Simulation summary

r²SCAN run on YNiC2(0 1 0) surface (Amm2, no. 38), 6.7 Å thick film finished: theoretical band gap E_g = 0.0 eV
MACE-MPA-0+D3(BJ) (machine-learned potential) run on TiO2(B) (C2/m), (001) surface, 12.5 Å film finished: surface energy = 0.7 J m⁻²; vs experiment: TiO2 (rutile, P42/mnm): mean surface energy = 2.2 J/m² (surface enthalpy)
GGA-PBEsol run on HfZrO4 (Pmmn), (010) surface, 3.6 Å film finished: VBM depth below vacuum = 6.2 eV
GGA-PBEsol run on SiGe (P1, no. 1), neutral Ge_i, supercell of 36 atoms, under germanium-rich conditions (remark: doubtful) finished: E_f = 2.6 eV